With vdW-DF3-opt2, we obtain for Au3Co2Ti3(10-10) surface (space group P-62m) (t_film = 11.8 Å) a work function of 4.33 eV.
With GGA-PBEsol, we obtain for the (100) surface of Au2CuIn (space group I4/mmm) (4.2 Å film) a work function of 4.43 eV.
With GGA-PBEsol, we obtain for Ge2Pd2Sr(100) surface (space group I4/mmm) (t_film = 6.6 Å) a work function of 3.69 eV.
Calculations on B6MoZr2(10-10) surface (space group P6/mmm) (t_film = 4.6 Å) with r2SCAN meta-GGA yield a work function of 4.12 eV.
Calculations on MnTa(110) surface (space group Pm-3m) (t_film = 12.8 Å) with HISS (remark: doubtful) yield a work function of 4.92 eV.
Calculations on MnPt3(0001) surface (space group P63/mmc) (t_film = 4.5 Å) with r2SCAN meta-GGA yield a work function of 5.14 eV.
Calculations on CSi3Sn(11-20) surface (space group R3m) (t_film = 5.5 Å) with HSE06 hybrid DFT yield a work function of 4.57 eV.
Calculations on InMg2Rh3(100) surface (space group Cmmm) (t_film = 11.0 Å) with BEEF-vdW yield a work function of 4.55 eV.
With r²SCAN+SOC, we obtain for the (010) surface of LaPdZn2Si (space group Imm2) (8.6 Å film) a work function of 3.49 eV.
With r2SCAN meta-GGA, we obtain for FeGeNb(010) surface (space group Pnma) (t_film = 7.6 Å) a work function of 4.45 eV.
Calculations on Ga2Mg3Pd3(010) surface (space group Cmcm) (t_film = 9.9 Å) with HSE12s (remark: doubtful) yield a work function of 4.05 eV.
Calculations on BiCa2Pd2(010) surface (space group C2/c) (t_film = 5.6 Å) with vdW-DF yield a work function of 3.18 eV.
Calculations on Co5CuGa4(110) surface (space group P4/mmm) (t_film = 4.0 Å) with HSE06 hybrid DFT (remark: doubtful) yield a work function of 4.55 eV.
Calculations on the (001) surface of Cr2Ta2C3 (space group C2/m) (9.7 Å film) with HSE06 hybrid DFT (remark: doubtful) yield a work function of 4.20 eV.
With HSE06 hybrid DFT, we obtain for Hf5In3(110) surface (space group P4/mmm) (t_film = 8.7 Å) a work function of 3.95 eV.
With GGA-PBEsol, we obtain for Cu2Pd3V(101) surface (space group P4/mmm) (t_film = 13.2 Å) a work function of 4.64 eV.